At the rev-vdW-DF2 level, the reaction SiH3CH3* → SiH2CH3* + H* on Co/Si-terminated CoSi(100) precovered with 6.8 CH3 per nm² (1.17 nm² cell) (remark: not checked against measurements; the layer rearranges into a higher form than its reference, and a lower one may exist) shows a ΔE_rxn (species adsorbed separately) of -0.29 eV. According to rev-vdW-DF2, Al(CH3CH(CH2)CH3)3Cl* + RuCl3* → Al(CH3CH(CH2)CH3)2Cl* + Ru(CH3CH(CH2)CH3)Cl3* on the Al/Ru-terminated RuAl(110) surface (remark: this method puts whole depositions too far uphill) has a ΔE_rxn (species adsorbed separately) of -1.80 eV.